Calculations on In4Ga2N3As3 [Cm] with PBE+D3(BJ) yield an enthalpy of formation of 0.04 eV/atom. With r2SCAN, we obtain for Si4GeC2Sn [Cm] (remark: doubtful: it includes the strain energy of another functional's geometry) an enthalpy of formation of 0.50 eV/atom. With PBE, we obtain for In2Ga2SeTe3 [Fmm2] (remark: doubtful: it includes the strain energy of another functional's geometry) an enthalpy of formation of -0.30 eV/atom. Calculations on ZrV [Cmmm] with MACE-MPA-0 (machine-learned potential) (remark: not the ground state) yield an enthalpy of formation of 0.29 eV/atom. Calculations on cubic barium zirconate [Pm-3m] with rVV10 (remark: doubtful: it includes the strain energy of another functional's geometry) yield an enthalpy of formation of -3.56 eV/atom. In the lab, BaZrO3 (Pm-3m) shows a formation enthalpy of -423.2 kcal/mol (298 K). Calculations on Ge5Si7 [Cm] with PET-OMat-S (machine-learned potential) yield an enthalpy of formation of 0.02 eV/atom. With PBEsol, we obtain for ZrTiO4 [I-4m2] an enthalpy of formation of -3.30 eV/atom. In the lab, ZrTiO4 (Pbcn) shows a formation enthalpy of -2024.1 kJ/mol (298 K). Calculations on RhNiCu [P3m1] with PBE yield an enthalpy of formation of 0.06 eV/atom. Calculations on FeSi (iron monosilicide) [P6/mmm] with LDA yield an enthalpy of formation of -0.35 eV/atom. In the lab, FeSi (P213) shows a formation enthalpy of -78.5 kJ/mol (298 K). With PBEsol, we obtain for In2Mn2O7 [Fd-3m] (spins ferromagnetic) an enthalpy of formation of -1.74 eV/atom. Calculations on Li3PbGaTe4 [P-43m] with PBEsol yield an enthalpy of formation of -0.47 eV/atom. Calculations on ZrNb2WN4 [Cm] with PBEsol (remark: doubtful: it includes the strain energy of another functional's geometry) yield an enthalpy of formation of -1.10 eV/atom. With PBE, we obtain for GaAl2Cl9 [P-3m1] an enthalpy of formation of -1.08 eV/atom. With PBEsol, we obtain for TaNb3P4 [Pmm2] an enthalpy of formation of -1.09 eV/atom. With LDA, we obtain for CuIn2GeO6 [P-6m2] an enthalpy of formation of -1.59 eV/atom. Calculations on Mg2SnTiO6 [P4/mmm] with PBE yield an enthalpy of formation of -1.98 eV/atom. With r2SCAN, we obtain for VNiSi [F-43m] an enthalpy of formation of -0.37 eV/atom. Calculations on Ga3AlN4 [R-3m] with r2SCAN yield an enthalpy of formation of -0.48 eV/atom. With r2SCAN, we obtain for V2O5 [I4/mmm] (remark: doubtful: it includes the strain energy of another functional's geometry) an enthalpy of formation of -2.24 eV/atom. Experimentally, V2O5 (Pmmn) has a formation enthalpy of -1600 kJ/mol (298 K). Calculations on Ga4SbP3 [P-43m] with PBEsol yield an enthalpy of formation of -0.28 eV/atom. With PBE, we obtain for BaNb2Bi2O11 [R-3m] an enthalpy of formation of -1.76 eV/atom. With PBE, we obtain for YFeO3 [Pm-3m] (remark: doubtful: it includes the strain energy of another functional's geometry) an enthalpy of formation of -2.17 eV/atom. Calculations on Sr3MgPtO6 [R-3c] with PBE yield an enthalpy of formation of -2.27 eV/atom. With MACE-MPA-0 (machine-learned potential), we obtain for CoNiSi4 [I4_1/amd] an enthalpy of formation of -0.45 eV/atom.